First-principles data

Cl-covered W(110) at a coverage of 4.7 Cl atoms/nm², starting from the clean surface, cell area 0.85 nm² by r2SCAN+rVV10 (remark: from a provisional projection) => ⟨ICOHP⟩ of Cl–W bonds, added Cl bound to 3 W -2.21 eV, average Cl–W ICOBI of added Cl atoms coordinated to 3 W 0.31